{"compound": "rutile-type TiO₂ with 4 Ga and 4 Ta substituted on the Ti sublattice per 8-formula-unit cell", "system": "lowest arrangement found, stress-free, space group P-421m", "method": "r2SCAN+rVV10", "remark": "not checked against measurements", "mean gallium–ligand distance [Å]": 1.989, "d_min of Ga bonds [Å]": 1.955, "effective number of neighbours coordinating gallium": 6, "max. Ga displacement from ideal site [Å]": 0.01, "mean tantalum–ligand distance [Å]": 1.978, "d_min of Ta bonds [Å]": 1.924}
{"compound": "amorphous SiBCN with 8% H (modelled as Si28B24N54C8H10)", "system": "reaction B-C + H2 → B-H + H-C of one molecule with one B-C bond, at one 1.72 Å bond picked for a low transition state, with the attacked B bonded to 1 N and 2 C, and the leaving C to 4 B at angles of 87°, 109° and 119° to the bond", "method": "PBE0-D3(BJ) on r2SCAN+rVV10 geometries", "remark": "the same calculation in r2SCAN+rVV10 missed its lab check on reaction energies; the glass is a bond-switching model; this glass's gap and easiest reactions may be those of defects", "product-state energy with the free molecule plus empty glass as the zero of energy (negative = more stable) [eV]": -1.09}
{"compound": "beta-Si₃N₄", "space_group": "P6₃/m, no. 176", "system": "vacancy–Al complex (Vac(N)–Al(Si)), charge -1, spin 1/2, on the N site with 3 Si at a mean 1.73 Å, about Cs symmetry, nucleus: Al with 3 N at 1.87 to 1.89 Å, part of the defect, 2.72 Å from the atom with the most spin", "method": "PBEsol on HSE06 geometries", "remark": "the isotropic part lacks core polarization", "a_iso(²⁷Al) [MHz]": -20.7, "²⁷Al dipolar hyperfine coupling b (A∥ = a_iso + 2b) [MHz]": 6.20}
{"compound": "HfZrO4", "space_group": "P-1", "system": "Ti on Zr's site, an ordered alloy", "method": "HSE06", "remark": "less sure for a partly filled d or f shell; the host's gap may be too narrow; this method missed its lab check", "(0/−) thermodynamic transition level above the valence band edge [eV]": 3.75, "(0/−) thermodynamic transition level below the conduction band edge [eV]": 1.70}
{"compound": "CH₃C adsorbate layer on the N termination of ε-TaN(10-11)", "system": "1.12 nm² cell", "method": "RPBE//rev-vdW-DF2", "remark": "not checked against measurements; the surface itself rearranges; at best metastable in rev-vdW-DF2; a forced packing, past saturation", "average formation energy per adsorbate at a coverage of 12.5 nm⁻², relative to gas-phase CH₄ and H₂ [eV]": 3.84}
{"compound": "TS geometry for migration of atomic nitrogen into Mo(110)", "system": "the most weakly bound atom of an adsorbed layer of 10.7 N atoms/nm² (6 per cell), with the others left on the surface, between its most stable site on the surface and that up to 2.15 Å deep", "method": "rev-vdW-DF2", "remark": "the saddle leads to a state with another adatom moved", "largest shift in a host atom's position caused by all nitrogen atoms in the cell [Å]": 1.06, "host deformation energy E_def (per cell, all N atoms combined) [eV]": 4.32}
{"compound": "Si(100)-p(2×2) (clean, buckled dimers)", "system": "I atom (in I2Si; bonded to Si, and to Si of the surface; one of 2 alike) of reacted SiI4 (split into I2Si (on Si) and 2 × I (on Si)), coverage 0.85 per nm²", "method": "PBEsol ΔSCF on r2SCAN+rVV10 geometries", "remark": "its lab check passed, but had no case like this; other products may be lower", "iodine 3d5/2 ionisation energy referred to the adsorbate-free surface's vacuum level after calibration against a single measured line [eV]": 625.06}
{"compound": "CHCHCHC on the (111) surface of rhodium precovered with 6.0 oxygen atoms per nm²", "system": "1.01 nm² cell", "method": "r2SCAN+rVV10//rev-vdW-DF2", "remark": "the same calculation in rev-vdW-DF2 missed its lab check on clean surfaces; the slab's lower magnetic state isn't used", "formation energy w.r.t. CH₄(g) + H₂(g) [eV]": 5.11, "adsorption energy penalty vs. the clean surface (positive = weaker binding) [eV]": 1.10}
{"compound": "CH₂CHCH(a) → CHCHCH(a) + H(a) on the Ni(111) facet", "method": "r2SCAN+rVV10//rev-vdW-DF2", "remark": "not checked against measurements", "reaction energy with each species adsorbed separately [eV]": -0.06}
{"compound": "F⁻-mediated splitting of MoO₂(OH)-OMoO₂OH (MoO₃ model cluster) at its Mo–O bond under aqueous conditions", "system": "3 further explicit waters, etchant at 1 mol/L, a path on which the metal first binds the new group", "method": "ωB97M-V/C-PCM//B3LYP-D4", "remark": "this method missed its lab check; the change with temperature is unreliable; the vibrations don't confirm a saddle; the metal has fewer neighbors than in many solids, so may react far more easily than its film; the metal may hold too few waters; ωB97M-V's barriers on metals are below measured ones; forms with a further bridge, which can be much lower, were left out", "log₁₀(k_TST/s⁻¹) per bond (80 °C, [etchant] = 1 M)": 7.3}
{"compound": "single H substituting for one O in amorphous In–Ga oxide of composition In:Ga = 1:2", "system": "mean over 4 sites with 2 In + 1 Ga around the site", "method": "HSE06", "remark": "a learned potential made the glass; not checked against measurements; leaves out levels buried in the valence band; some of its traps are shallow in r2SCAN, and may ionise in a larger cell", "ε_def − E_CBM (occupied Kohn-Sham level), q = -1 [eV]": -1.18}
{"compound": "wurtzite GaN", "space_group": "P6₃mc, no. 186", "system": "H–vacancy complex (Hᵢ–Vac(N)), charge +1, spin 1/2, about Cs symmetry, nucleus: Ga with 1 H at 1.79 Å and 3 N at 1.90 to 1.91 Å, 3.46 Å from the atom with the most spin", "method": "HSE06", "remark": "this charge is never the stable one", "⁶⁹Ga quadrupolar coupling constant CQ [MHz]": 55.8, "nuclear quadrupole coupling asymmetry η": 0.21, "local spin population from Voronoi analysis [electrons]": 0.016, "s contribution to the site's PAW-sphere spin magnetisation [electrons]": 0.005, "Np↑ − Np↓ in the atom's PAW sphere [electrons]": 0.012, "d-projected spin magnetization within the atom's PAW sphere [electrons]": 0.006}
{"compound": "atomic F adsorbed on Si-terminated ZrSi2(021) (axes c < a < b)", "method": "detailed balance with unit sticking on rev-vdW-DF2", "remark": "this method missed its lab check on binding energies", "log10 of the rate constant for desorption in s⁻¹ at 200 °C": -42.0, "log10 of the rate constant for desorption in s⁻¹ at 300 °C": -32.1, "log10 of the rate constant for desorption in s⁻¹ at 400 °C": -25.2}
{"compound": "surface reaction H₂* + I* → HI* + H* on the Al-terminated Al₃Ti(110) surface", "method": "rev-vdW-DF2", "stretched H–H distance of the dissociating bond in the transition state [Å]": 2.23, "d(H–I) at the transition state for the incipient bond [Å]": 1.66, "TS imaginary mode frequency with a frozen slab (absolute value) [cm-1]": 121, "net Bader charge on the adsorbate in the activated complex [e]": -0.90, "zero-point energy correction to the forward activation energy [eV]": -0.02}
{"compound": "Si-terminated C54-TiSi₂(111) with an adlayer of NO", "system": "1.36 nm² cell", "method": "rev-vdW-DF2", "remark": "not checked against measurements; the surface itself rearranges; at best metastable in rev-vdW-DF2; a structure isn't fully relaxed", "adsorption energy per adsorbate averaged over the adlayer, 10.3 per square nanometre, negative if bound [eV]": -2.12}
{"compound": "wurtzite AlN", "space_group": "P63mc", "system": "C on N's site next to interstitial H, charge +1, spin 1/2, about Cs symmetry, nucleus: H with 1 C at 1.10 Å, part of the defect, 1.1 Å from the atom with the most spin", "method": "r2SCAN on HSE06 geometries", "¹H isotropic hyperfine coupling constant [MHz]": -36.3, "¹H anisotropic hyperfine constant b (A∥ = a + 2b) [MHz]": -14.8, "local spin population from Voronoi analysis [electrons]": 0.051}
{"compound": "host Zn-O bond close to the interface of an amorphous SiO₂ film on amorphous InGaZnO₄", "system": "0.6 Å into the amorphous SiO2 from interface 1, total charge 0, reaction: Zn-O + HCl → Zn-Cl + H-O", "method": "RPBE", "remark": "one path at one site in one model; not checked against measurements", "forward energy barrier [eV]": 2.97, "energy of the transition state relative to the final state [eV]": 0.15, "reaction energy [eV]": 2.82}
{"compound": "rearranged form of α-cristobalite SiO2(101) with NH2", "system": "recoil ejection of O from the surface, kick along the outward normal to the O atom, which has 2 O-Si bonds to the surface and lies 2.29 Å below the highest atom, 1.63 nm² cell at 0 K, one trajectory after a recoil of 12.33 eV", "method": "r2SCAN molecular dynamics", "displacement of O along the outward surface normal after 4.52 fs [Å]": 0.54, "displacement of O along the outward surface normal after 9.71 fs [Å]": 1.07, "displacement of O along the outward surface normal after 15.21 fs [Å]": 1.50, "displacement of O along the outward surface normal after 23.78 fs [Å]": 2.02, "displacement of O along the outward surface normal after 34.28 fs [Å]": 2.55, "displacement of O along the outward surface normal after 44.78 fs [Å]": 3.01}
{"compound": "surface reaction SiH₄_ads + Cl_ads → SiH₃_ads + HCl_ads on Si-terminated CoSi₂(111)", "method": "harmonic transition-state theory on rev-vdW-DF2", "remark": "this method missed its lab check on barriers; an adsorbed state has a lower form, perhaps behind a barrier; only an estimate, as no saddle converged", "log10 of the forward rate constant in s⁻¹ at 200 °C, per site at unit coverages": 7.0, "log10 of the forward rate constant in s⁻¹ at 300 °C, per site at unit coverages": 7.9, "log10 of the forward rate constant in s⁻¹ at 400 °C, per site at unit coverages": 8.5}
{"compound": "CH₄_ads → CH₃_ads + H_ads on aluminum-terminated RuAl(100)", "method": "RPBE//rev-vdW-DF2", "activation energy from the adsorbed reactant [eV]": 1.74, "transition-state energy relative to the gas-phase reactant [eV]": 1.78}
{"compound": "non-crystalline InGaZnO₄ formed by cooling at 270 kelvin per picosecond", "system": "random O atom, defect-free", "method": "LAK with a full core hole on r2SCAN geometries", "remark": "such values missed their lab check; a learned potential made the glass", "average K-edge X-ray absorption threshold of the 5 oxygen sites bound to 1 In, 1 Ga and 1 Zn, taken where the cross section reaches 0.25 Mb with 1 eV broadening and calibration against the measured peak of ZnO [eV]": 531.94, "average K-edge X-ray absorption threshold of the 3 oxygen sites bound to 1 In, 1 Ga and 2 Zn, taken where the cross section reaches 0.25 Mb with 1 eV broadening and calibration against the measured peak of ZnO [eV]": 532.19, "O K-edge XANES onset at 0.25 Mb (mean of the 3 sites with 1 In and 2 Zn nearest neighbours, broadened by 1 eV, energy scale aligned to the measured ZnO peak) [eV]": 531.29, "O K-edge XANES onset at 0.25 Mb (mean of the 3 sites with 1 In and 3 Zn nearest neighbours, broadened by 1 eV, energy scale aligned to the measured ZnO peak) [eV]": 531.86, "site-averaged O K-edge XANES centroid (32 sites, range 528–548 eV, broadening 1 eV, aligned to the experimental ZnO peak) [eV]": 538.42, "O K-edge absorption centroid (528–548 eV, 1 eV broadening, calibrated to the measured ZnO peak, minimum over 32 sites) [eV]": 537.90}
{"compound": "the reaction MoO2I2* → MoOI2* + O* on Si-terminated hexagonal MoSi2(10-11)", "method": "harmonic transition-state theory on rev-vdW-DF2", "remark": "this method missed its lab check on barriers; it probably has a faster way to split", "log₁₀ of the forward rate constant kf (s⁻¹) at 200 °C": 5.8, "log₁₀ of the forward rate constant kf (s⁻¹) at 300 °C": 7.1, "log₁₀ of the forward rate constant kf (s⁻¹) at 400 °C": 8.0, "300 °C reverse rate constant per site at unit coverages, log10(k/s⁻¹)": 2.0, "reactive sticking coefficient at 300 °C (log10)": 0.0}
{"compound": "NiAl", "space_group": "Pm-3m, no. 221", "system": "freestanding 3.04 nm thick membrane with (110) surface orientation, made, 15 atomic layers, with 8.6 N atoms/nm² adsorbed in an ordered layer on the top face", "method": "PBEsol on rescaled r2SCAN geometries", "remark": "this method missed its lab check on elements' work functions", "average work function of the top and bottom surfaces [eV]": 5.34}
{"compound": "Sb2 cluster adsorbed on clean alpha-Al₂O₃(0001)", "system": "unreacted with the surface", "method": "rev-vdW-DF2", "remark": "the same calculation in r2SCAN+rVV10 missed its lab check; the heaped form may be barely stable, or a saddle; the flat form isn't level", "energy of the heaped or upright form less the flat-lying form [eV]": 0.84}